DFT results

We ran DFT (r2SCAN) on AlZnNiSc in F-43m and found that its formation energy per atom is -0.50 eV per atom.
When K2UZrO6 in Fm-3m is calculated with DFT-LDA, the static dielectric constant ε<sub>0</sub> is 24.0.
When Sr<sub>2</sub>SiS<sub>4</sub> in P2<sub>1</sub> is calculated with DFT (r2SCAN), the ε<sub>∞</sub> is 4.34, the frequency of the softest optical mode at the Brillouin-zone center is 53 cm^-1, the maximum zone-center phonon frequency with LO-TO splitting is 571 cm^-1 and the mean wavenumber of the polar vibrational modes is 68 cm^-1.
When Sn<sub>2</sub>Cu<sub>2</sub>Sr in C2/m is calculated with r2SCAN, from the optical spectrum, the Drude plasma energy ħω_p is 4.94 eV.
We ran DFT (r2SCAN) on IrRhNaAs<sub>2</sub> in I-4m2 and found that its net magnetic moment μ is 0.00 Bohr magnetons per atom.
We ran r2SCAN+rVV10 on NbIrBa<sub>2</sub>O<sub>6</sub> in Fm-3m and found that its net magnetic moment μ is 0.00 Bohr magnetons per atom.
When Cu<sub>3</sub>HoBr<sub>6</sub> in R3 is calculated with DFT (r2SCAN), the e<sub>33</sub>,max is 0.13 C/m2, the largest transverse piezoelectric stress coefficient e<sub>31</sub>,f of a film clamped in plane is 0.21 C/m2, the highest thin-film figure of merit for energy harvesting (e31,f²/ε) is 0.8 GPa, the hydrostatic piezoelectric coefficient d<sub>h</sub> is 8.9 pC/N and the minimum principal strain per unit electric field along the polar axis is -1.5 pC/N.
We ran DFT (r2SCAN) on In<sub>2</sub>MgLu in I4/mmm and found that its net magnetic moment μ is 0.00 Bohr magnetons per atom.
When NdCo2B2 in P21/c is calculated with DFT (r2SCAN), the crystal density is 7.56 g/cm^3, the E<sub>hull</sub> (compound itself excluded from the hull) is 55 meV per atom and the Fermi-level density of states is 0.44 per eV per atom.
When AlNa<sub>3</sub>F<sub>6</sub> in P2<sub>1</sub>/c is calculated with hybrid DFT (HSE06), the theoretical smallest valence-to-conduction band separation at the same k-point is 9.55 eV.
We ran DFT (r2SCAN) on Al<sub>2</sub>CuMo<sub>2</sub>B<sub>2</sub> in Cmmm and found that its formation energy per atom is -0.40 eV per atom.
When kesterite-type ZnCu<sub>2</sub>SiSe<sub>4</sub> is calculated with hybrid DFT (HSE06), the volume is 21.5 Å³/atom.
We ran r2SCAN+D4 on LuSBr in Pmmn and found that its frequency of the softest optical mode at the Brillouin-zone center is 55 cm^-1 and its maximum zone-center phonon frequency with LO-TO splitting is 346 cm^-1.
In experiments on CaCl2 (Pnnm), the band gap is 10.5 eV (single crystal, XPS and quantum yield). In experiments on CaCl2 (hydrophilite, Pnnm), the density is 2.152 g/cm³ (288 K). When CaCl<sub>2</sub> in I4/m is calculated with hybrid DFT (HSE06), the theoretical smallest valence-to-conduction band separation at the same k-point is 7.19 eV, the crystal density is 1.77 g/cm^3 and the E<sub>hull</sub> (compound itself excluded from the hull) is 5 meV per atom.
When Rh<sub>6</sub>CaSiP<sub>3</sub> in P-6m2 is calculated with anisotropic Eliashberg theory in PBEsol, the anisotropic Eliashberg T<sub>c</sub> is 0.1 K.
We ran a constant relaxation time in r2SCAN with spin-orbit coupling on Ge5Te4Se in R3m (temperature: 300, doping: 20) and found that its thermopower at 300 K for electron doping of 10²⁰ cm⁻³ within the constant scattering time approximation is -91 uV/K and its S (p-type, 10²⁰ cm⁻³, 300 K, constant τ) is 90 uV/K.